DFT results

We ran PBE0-D3(BJ)/SMD//B3LYP-D4 on hydrolytic Mo–N bond scission by H2O in aqueous solution (oxidised molybdenum nitride surface modelled as a MoO2(OH)-NHMoO2OH cluster) (model with 3 extra explicit waters, bond hydrolysis in pure water) (remark: this method missed its lab check; includes the metal's uptake of water; the metal may hold too few waters; forms with a further bridge, which can be much lower, were left out) and found that its Gibbs free energy of association of the separated reactants into the reactant complex at 25 °C is -13.2 kJ/mol, its Gibbs free energy of activation for Mo–N bond cleavage at 25 °C relative to the separated reactants is -10.8 kJ/mol and its ΔG_PC relative to isolated reactants (T = 25 °C) is -74.7 kJ/mol.
We ran ωB97M-V/C-PCM//B3LYP-D4 on the aqueous cleavage of the Si-N bond of Si(NH2)(OH)2-NHSiH3 (a cluster model of silicon nitride) by water (helped by NH3) (3 further explicit waters, etchant at 1 mol/L, associative path) (remark: this method missed its lab check) and found that its Gibbs free energy of association of the separated reactants into the reactant complex at 25 °C is 30.0 kJ/mol, its relative Gibbs energy of TS1 (Si-O bond forming and H transfer, 25 °C, separated reactants taken as zero) is 60.4 kJ/mol, its ΔG for forming the first intermediate, an adduct, from the separate reactants at 25 °C is 35.1 kJ/mol, its relative free energy at 25 °C of the adduct formed as the second intermediate, with the sum of the isolated reactants set to zero is 7.9 kJ/mol, its ΔG(separated reactants → H-transfer TS3) at 25 °C is 46.4 kJ/mol and its free energy of adduct intermediate IM3 with respect to the isolated reactants at 25 °C is 40.1 kJ/mol.
When the aqueous reaction in which a water molecule cleaves the B-O bond of B(OH)2-OSi(OH)3 (model cluster for borosilicate glass) (associative path, 1 extra explicit water, pure water) is calculated with PBE0-D3(BJ)/SMD//B3LYP-D4 (remark: this method missed its lab check), the Gibbs free energy of association of the separated reactants into the reactant complex at 25 °C is 7.5 kJ/mol, the G(TS1) − G(separated reactants) for B–O formation at 25 °C is 40.7 kJ/mol, the G_rel of the intermediate (adduct, 25 °C, separated reactants as reference) is 37.2 kJ/mol, the relative Gibbs energy of TS2 at 25 °C (B-O cleavage and 2 H transfers, separated reactants set to zero) is 77.1 kJ/mol and the ΔG_PC relative to isolated reactants (T = 25 °C) is 11.4 kJ/mol.
We ran r2SCAN-D4/SMD//B3LYP-D4 on aqueous-phase scission of the germanium–silicon bond in GeH2(SiH3)-SiH3 (a molecular model for SiGe) by the HF2⁻ ion (with 2 extra water molecules treated explicitly, 1 mol L⁻¹ etchant, direct pathway involving no adduct) (remark: this method missed its lab check) and found that its Gibbs free energy of association of the separated reactants into the reactant complex at 25 °C is 26.1 kJ/mol, its free-energy barrier from the separated reactants for Ge–F bond formation and Ge–Si bond cleavage with hydrogen transfer at 25 °C is 153.7 kJ/mol and its ΔG_PC relative to isolated reactants (T = 25 °C) is 25.1 kJ/mol.
We ran PBE0-D3(BJ)/SMD//B3LYP-D4 on aqueous Si–Si hydrolysis of the silicon model cluster SiF3–SiH(SiH3)2 (3 additional explicit water molecules, pure water, associative mechanism) (remark: this method missed its lab check) and found that its Gibbs free energy of association of the separated reactants into the reactant complex at 25 °C is 23.8 kJ/mol, its G(TS1) − G(separated reactants) for Si–O formation at 25 °C is 27.0 kJ/mol, its ΔG for forming the first intermediate, an adduct, from the separate reactants at 25 °C is 9.9 kJ/mol, its Gibbs free energy change ΔG on going from the separated reactants to the second TS (Si–O bond formation) at 25 °C is 45.9 kJ/mol, its relative free energy at 25 °C of the adduct formed as the second intermediate, with the sum of the isolated reactants set to zero is 32.9 kJ/mol and its ΔG(TS3, Si–O cleavage + H transfer) vs. separated reactants at 25 °C is 42.9 kJ/mol.
When aqueous-phase scission of the zirconium–oxygen bond in Zr(OH)3-OZr(OH)3 (a molecular model for ZrO2) by the OH⁻ ion (4 additional explicit water molecules, 1 M etchant, hydrolysis) is calculated with r2SCAN-D4/SMD//B3LYP-D4 (remark: this method missed its lab check; includes the metal's uptake of water; the metal may hold too few waters; forms with a further bridge, which can be much lower, were left out), the Gibbs free energy of association of the separated reactants into the reactant complex at 25 °C is -112.6 kJ/mol, the Gibbs free energy of activation for Zr–O bond cleavage at 25 °C relative to the separated reactants is -73.5 kJ/mol and the ΔG_PC relative to isolated reactants (T = 25 °C) is -102.7 kJ/mol.
When the splitting of the Si–H bond of the silicon-mimicking cluster Si(SiH3)(OH)2-H by a water molecule with NH3 assisting in aqueous media (with 3 extra explicit water molecules and 1 M etchant, via an associative route) is calculated with ωB97M-V/SMD//B3LYP-D4 (remark: this method missed its lab check), the Gibbs free energy of association of the separated reactants into the reactant complex at 25 °C is 16.6 kJ/mol, the relative Gibbs energy of TS1 (Si-O bond forming and H transfer, 25 °C, separated reactants taken as zero) is 48.7 kJ/mol, the G_rel of the intermediate (adduct, 25 °C, separated reactants as reference) is 41.3 kJ/mol, the Gibbs energy change from the separated reactants to transition state 2 (Si–H bond scission accompanied by hydrogen transfer) at 25 °C is 69.2 kJ/mol and the ΔG_PC relative to isolated reactants (T = 25 °C) is -70.7 kJ/mol.
When the aqueous oxidation of the Si-Sb bond of SiF3-SbH2 (a cluster model of antimony-doped silicon) by HO2⁻ (microsolvated by 3 additional H2O, c(etchant) = 1 mol/L, oxidation in multiple steps) is calculated with ωB97M-V/SMD//B3LYP-D4 (remark: this method missed its lab check), the Gibbs free energy of association of the separated reactants into the reactant complex at 25 °C is 18.9 kJ/mol, the G_rel of the intermediate (adduct, 25 °C, separated reactants as reference) is -50.9 kJ/mol, the Gibbs free energy of TS2 (Sb–O bond formation, Si–Sb and O–O bond cleavage, H transfer) relative to the separated reactants at 25 °C is -26.0 kJ/mol and the ΔG_PC relative to isolated reactants (T = 25 °C) is -486.3 kJ/mol.
We ran ωB97M-V/C-PCM//B3LYP-D4 on the aqueous cleavage of the Si-O bond of Si(OH)2F-OSi(OH)3 (a cluster model of SiO2) by HF (6 further explicit waters, etchant at 1 mol/L, associative path) (remark: this method missed its lab check) and found that its Gibbs free energy of association of the separated reactants into the reactant complex at 25 °C is 7.2 kJ/mol, its G(TS1) − G(separated reactants) for Si–F formation at 25 °C is 40.9 kJ/mol, its ΔG for forming the first intermediate, an adduct, from the separate reactants at 25 °C is 15.5 kJ/mol, its ΔG‡(TS2, H transfer) measured from the separated reactants at 25 °C is 34.3 kJ/mol, its relative free energy at 25 °C of the adduct formed as the second intermediate, with the sum of the isolated reactants set to zero is 30.6 kJ/mol and its Gibbs free energy of TS3 (Si-O bond cleavage) relative to the separated reactants at 25 °C is 29.1 kJ/mol.
When the aqueous cleavage of the Si-Ge bond of SiH2-Ge on an edge of a ten-atom cage cut from silicon and capped with H, as on a (100) face, with Si elsewhere (a cluster model of SiGe) by HF (3 further explicit waters, etchant at 1 mol/L, associative path) is calculated with ωB97M-V/C-PCM//B3LYP-D4 (remark: this method missed its lab check), the Gibbs free energy of association of the separated reactants into the reactant complex at 25 °C is 38.3 kJ/mol, the relative Gibbs energy of TS1 (Si-F bond forming and H transfer, 25 °C, separated reactants taken as zero) is 95.6 kJ/mol, the ΔG for forming the first intermediate, an adduct, from the separate reactants at 25 °C is 89.6 kJ/mol, the Gibbs free energy change at 25 °C from the separated reactants to the second intermediate, with the bond broken and a new group bonded to the central atom is 97.2 kJ/mol, the Gibbs free energy change at 25 °C from the separated reactants to the third transition state (2 H transfers) is 88.7 kJ/mol and the ΔG_PC relative to isolated reactants (T = 25 °C) is -12.1 kJ/mol.
When aqueous Si-N bond scission in SiF3-N(SiH3)2 (a cluster representing silicon nitride) by H3PO4 in the presence of H3O⁺ (3 additional explicit water molecules, 1 M preassociated etchant, associative pathway) is calculated with PBE0-D3(BJ)/SMD//B3LYP-D4 (remark: this method missed its lab check), the Gibbs free energy of association of the separated reactants into the reactant complex at 25 °C is 38.4 kJ/mol, the G(TS1) − G(separated reactants) for Si–O formation at 25 °C is 44.9 kJ/mol, the ΔG for forming the first intermediate, an adduct, from the separate reactants at 25 °C is 30.3 kJ/mol, the ΔG‡(TS2, H transfer) measured from the separated reactants at 25 °C is 40.4 kJ/mol, the relative free energy at 25 °C of the adduct formed as the second intermediate, with the sum of the isolated reactants set to zero is 22.5 kJ/mol and the Gibbs free energy of TS3 (Si-N bond cleavage) relative to the separated reactants at 25 °C is 38.4 kJ/mol.
We ran ωB97M-V/C-PCM//B3LYP-D4 on OH⁻-induced rupture of the Si–F bond of Si(OH)3-F in aqueous media (with 2 extra explicit water molecules and 1 M etchant, via an associative route) (remark: this method missed its lab check) and found that its Gibbs free energy of association of the separated reactants into the reactant complex at 25 °C is -41.7 kJ/mol, its relative Gibbs energy of TS1 (Si-O bond forming and H transfer, 25 °C, separated reactants taken as zero) is 2.2 kJ/mol, its G_rel of the intermediate (adduct, 25 °C, separated reactants as reference) is -42.0 kJ/mol, its Gibbs free energy change ΔG on going from the separated reactants to the second TS (Si–F scission) at 25 °C is -32.0 kJ/mol and its ΔG_PC relative to isolated reactants (T = 25 °C) is -60.3 kJ/mol.
We ran ωB97M-V/C-PCM//B3LYP-D4 on Si–Ge bond cleavage in Si(GeH3)(OH)2-GeH3 (a cluster model of SiGe) by HF in aqueous solution (with 6 extra explicit water molecules and 1 M etchant, via an associative route) (remark: this method missed its lab check) and found that its Gibbs free energy of association of the separated reactants into the reactant complex at 25 °C is 15.6 kJ/mol, its G(TS1) − G(separated reactants) for Si–F formation at 25 °C is 63.3 kJ/mol, its ΔG for forming the first intermediate, an adduct, from the separate reactants at 25 °C is 45.3 kJ/mol, its Gibbs free energy change ΔG on going from the separated reactants to the second TS (Si–Ge scission) at 25 °C is 52.1 kJ/mol, its Gibbs free energy change at 25 °C from the separated reactants to the second intermediate, with the bond broken and a new group bonded to the central atom is 34.1 kJ/mol and its ΔG(separated reactants → H-transfer TS3) at 25 °C is 39.3 kJ/mol.
When H3PO4-mediated Sn–O bond scission in aqueous Sn(OH)3-OSn(OH)2CH3 (a molecular model of a tin-oxo photoresist) (3 additional explicit water molecules, 1 M etchant, pathway in which the metal first binds the incoming group) is calculated with r2SCAN-D4/SMD//B3LYP-D4 (remark: this method missed its lab check; includes the metal's uptake of water; the metal may hold too few waters; forms with a further bridge, which can be much lower, were left out), the Gibbs free energy of association of the separated reactants into the reactant complex at 25 °C is -75.7 kJ/mol, the G(TS1) − G(separated reactants) for Sn–O formation at 25 °C is -48.7 kJ/mol and the ΔG_PC relative to isolated reactants (T = 25 °C) is -94.3 kJ/mol.
When the H3PO4-promoted aqueous-phase hydrolysis of the Si-O linkage in the Si(OSiH3)(OH)2-OH cluster representing SiO2 (with 3 extra explicit water molecules and 1 M etchant, via an associative route) is calculated with ωB97M-V/C-PCM//B3LYP-D4 (remark: this method missed its lab check), the Gibbs free energy of association of the separated reactants into the reactant complex at 25 °C is 15.7 kJ/mol, the G_rel of the intermediate (adduct, 25 °C, separated reactants as reference) is 88.8 kJ/mol and the ΔG_PC relative to isolated reactants (T = 25 °C) is 21.4 kJ/mol.
When the Si-Si bond oxidation of SiF3-SiF3 (silicon cluster model) by H2O2 in aqueous solution (microsolvated by 3 additional H2O, c(etchant) = 1 mol/L, oxidation in multiple steps) is calculated with r2SCAN-D4/SMD//B3LYP-D4 (remark: this method missed its lab check), the Gibbs free energy of association of the separated reactants into the reactant complex at 25 °C is 1.8 kJ/mol, the ΔG for forming the first intermediate, an adduct, from the separate reactants at 25 °C is 3.8 kJ/mol, the relative free energy at 25 °C of the adduct formed as the second intermediate, with the sum of the isolated reactants set to zero is -22.4 kJ/mol, the ΔG(separated reactants → H-transfer TS3) at 25 °C is -15.4 kJ/mol, the free energy of adduct intermediate IM3 with respect to the isolated reactants at 25 °C is -18.6 kJ/mol and the ΔG for forming the fourth intermediate, an adduct, from the isolated reactants at 25 °C is -10.9 kJ/mol.
We ran ωB97M-V/SMD//B3LYP-D4 on the aqueous oxidation of the Si-Si bond of Si(SiH3)3-SiH3 (a cluster model of silicon) by H2O2 with NH3 (3 further explicit waters, etchant at 1 mol/L, its parts already together, multistep oxidation) (remark: this method missed its lab check) and found that its Gibbs free energy of association of the separated reactants into the reactant complex at 25 °C is 27.4 kJ/mol, its ΔG of the pre-cleavage intermediate measured from the separated reactants at 25 °C is 52.3 kJ/mol, its free energy of the second transition state (formation of the Si-O bond with cleavage of the Si-Si and O-O bonds) with respect to the isolated reactants at 25 °C is 76.2 kJ/mol and its ΔG_PC relative to isolated reactants (T = 25 °C) is -438.9 kJ/mol.
When the aqueous cleavage of the Ti-N bond of Ti(OOH)(OH)2-NHTi(OH)3 (a cluster model of titanium nitride in peroxide) by H3PO4 (3 additional explicit water molecules, 1 M etchant, pathway in which the metal first binds the incoming group) is calculated with ωB97M-V/C-PCM//B3LYP-D4 (remark: this method missed its lab check; includes the metal's uptake of water; the metal may hold too few waters; forms with a further bridge, which can be much lower, were left out), the Gibbs free energy of association of the separated reactants into the reactant complex at 25 °C is -51.0 kJ/mol, the G(TS1) − G(separated reactants) for Ti–O formation at 25 °C is -11.5 kJ/mol, the ΔG(INT) relative to isolated reactants (bond unbroken, new metal-bound group other than H₂O, T = 25 °C) is -57.3 kJ/mol, the ΔG‡ of the second TS (Ti–N scission with H transfer, 25 °C) measured from the separated reactants is -26.5 kJ/mol and the ΔG_PC relative to isolated reactants (T = 25 °C) is -137.8 kJ/mol.
When Si–C bond scission in Si(OH)3-CH3, a molecular model of low-k organosilicate glass, via acidic hydrolysis with H3O⁺ in water (no extra explicit H2O, [etchant] = 1 M, direct route, no adduct) is calculated with ωB97M-V/SMD//B3LYP-D4 (remark: this method missed its lab check; a structure keeps a stray imaginary mode; with so few waters the separated reactants lie too high, so the etchant seems too reactive), the Gibbs free energy of association of the separated reactants into the reactant complex at 25 °C is -5.7 kJ/mol.
When the Si-Ge oxidation reaction of SiF3-Ge(GeH3)3 (a molecular model of SiGe) with aqueous peroxyacetic acid (microsolvated by 3 additional H2O, c(etchant) = 1 mol/L, oxidation in multiple steps) is calculated with PBE0-D3(BJ)/SMD//B3LYP-D4 (remark: this method missed its lab check), the Gibbs free energy of association of the separated reactants into the reactant complex at 25 °C is 31.1 kJ/mol, the relative Gibbs energy of TS1 (Si-O bond forming and H transfer, 25 °C, separated reactants taken as zero) is 39.3 kJ/mol, the ΔG for forming the first intermediate, an adduct, from the separate reactants at 25 °C is 26.3 kJ/mol, the Gibbs free energy change ΔG on going from the separated reactants to the second TS (Si–O bond formation) at 25 °C is 56.0 kJ/mol, the relative free energy at 25 °C of the adduct formed as the second intermediate, with the sum of the isolated reactants set to zero is 25.6 kJ/mol and the Gibbs energy of the third transition state relative to the separated reactants (Ge-O forms, Si-Ge breaks and O-O breaks, 25 °C) is 37.1 kJ/mol.
We ran r2SCAN-D4/SMD//B3LYP-D4 on the aqueous cleavage of the Si-H bond of SiH-H on an edge of a ten-atom cage cut from silicon and capped with H, as on a (100) face (a cluster model of silicon) by F⁻ with NH4⁺ (3 further explicit waters, etchant at 1 mol/L, its parts already together, direct path with no adduct) (remark: this method missed its lab check) and found that its Gibbs free energy of association of the separated reactants into the reactant complex at 25 °C is 28.9 kJ/mol, its transition-state Gibbs energy with respect to the separated reactants at 25 °C (Si-F bond forming, Si-H bond breaking, hydrogen transfer) is 86.6 kJ/mol and its ΔG_PC relative to isolated reactants (T = 25 °C) is -15.3 kJ/mol.
We ran ωB97M-V/C-PCM//B3LYP-D4 on the reaction of HF2⁻ with Ge(OGeH3)3-GeH3 in water breaking the Ge-Ge bond (cluster model of Ge under native GeOx) (with 3 extra explicit water molecules and 1 M etchant, via an associative route) (remark: this method missed its lab check) and found that its Gibbs free energy of association of the separated reactants into the reactant complex at 25 °C is 32.8 kJ/mol, its G(TS1) − G(separated reactants) for Ge–F formation at 25 °C is 58.7 kJ/mol, its ΔG for forming the first intermediate, an adduct, from the separate reactants at 25 °C is 26.7 kJ/mol, its Gibbs free energy change at 25 °C from the separated reactants to the second intermediate, with the bond broken and a new group bonded to the central atom is 131.9 kJ/mol, its ΔG(separated reactants → H-transfer TS3) at 25 °C is 133.6 kJ/mol and its ΔG_PC relative to isolated reactants (T = 25 °C) is -12.5 kJ/mol.
We ran ωB97M-V/SMD//B3LYP-D4 on the aqueous cleavage of the Si-N bond of Si(OH)3-N(CH3)SiH3 (a cluster model of SiCN) by OH⁻ (3 further explicit waters, etchant at 1 mol/L, associative path) (remark: this method missed its lab check) and found that its Gibbs free energy of association of the separated reactants into the reactant complex at 25 °C is -13.6 kJ/mol, its G(TS1) − G(separated reactants) for Si–O formation at 25 °C is 44.9 kJ/mol, its ΔG for forming the first intermediate, an adduct, from the separate reactants at 25 °C is 20.1 kJ/mol, its ΔG‡(TS2, H transfer) measured from the separated reactants at 25 °C is 42.5 kJ/mol, its relative free energy at 25 °C of the adduct formed as the second intermediate, with the sum of the isolated reactants set to zero is 20.9 kJ/mol and its Gibbs free energy of TS3 (Si-N bond cleavage) relative to the separated reactants at 25 °C is 30.6 kJ/mol.
When the aqueous oxidation of the Si-C bond of Si(OSiH3)(OH)2-CH3 (a cluster model of a low-k organosilicate) by peracetic acid (3 further explicit waters, etchant at 1 mol/L, multistep oxidation) is calculated with LC-ωPBE-D3(BJ)/SMD//B3LYP-D4 (remark: this method missed its lab check), the Gibbs free energy of association of the separated reactants into the reactant complex at 25 °C is 18.7 kJ/mol, the ΔG(separated reactants → TS1) for Si-O formation with 4 H transfers at 25 °C is 105.8 kJ/mol, the G_rel of the intermediate (adduct, 25 °C, separated reactants as reference) is 65.0 kJ/mol, the Gibbs energy of the second transition state relative to the separated reactants (C-O forms, Si-C breaks, O-O breaks and 3 H transfers, 25 °C) is 183.9 kJ/mol and the ΔG_PC relative to isolated reactants (T = 25 °C) is -319.8 kJ/mol.